r2SCAN meta-GGA predicts that Al4Zn3CuCa2 [No. 115] has an intraband plasma frequency of 6.02 eV, a Fermi-surface rms average of vF of 8.52 ×10⁵ m/s, a product of resistivity and mean free path of 11.8 ×10⁻¹⁶ Ω m², a minimum plasma energy ħω_p of 5.67 eV, a maximum plasma energy ħω_p of 6.19 eV and a ρλ product along the best axis of 10.9 ×10⁻¹⁶ Ω m².

r2SCAN meta-GGA gives Ga3AuNi4 [No. 123] a nearest-neighbour Ni–Ga distance of 2.45 angstrom and a nearest-neighbour Ni–Au distance of 2.63 angstrom.

r2SCAN meta-GGA predicts that Ga2Ni6Y3 [No. 229] has an Im ε_inter at ħω = 3 eV of 11 and an Im ε_inter at ħω = 5 eV of 6.9.

r2SCAN meta-GGA predicts that CaAuIn5 [P4/mmm] has a main component Vzz of the EFG tensor at Ca of 0.32 ×10²¹ V/m², an EFG asymmetry parameter η at the Ca site of 0.00, a magnitude of the Ca quadrupole coupling constant of 0.316 MHz and a highest Ca NQR frequency of 0.068 MHz.

r2SCAN meta-GGA predicts that RuZr3 [No. 71] has a g(EF) of 0.95 per eV per atom.

r2SCAN+rVV10 predicts that TlAg2RuCl8 [P2/m] has a main component Vzz of the EFG tensor at Tl of 20.9 ×10²¹ V/m², an EFG asymmetry parameter η at the Tl site of 0.67, a main component Vzz of the EFG tensor at Ag of 4.98 ×10²¹ V/m², an EFG asymmetry parameter η at the Ag site of 0.72, a main component Vzz of the EFG tensor at Ru of -15.3 ×10²¹ V/m² and an EFG asymmetry parameter η at the Ru site of 0.72.

In experiments on GeS2 (phase not stated), the band gap is 3.4 eV. r2SCAN + SOC gives delta-GeS2 [I41/acd] a SOC-corrected r2SCAN band gap of 2.57 eV.

r2SCAN meta-GGA predicts that Sn6Ru4Sm [No. 121] has a R at λ = 450 nm of 50 %, a R at λ = 550 nm of 47 %, a R at λ = 633 nm of 44 % and a R at λ = 650 nm of 45 %.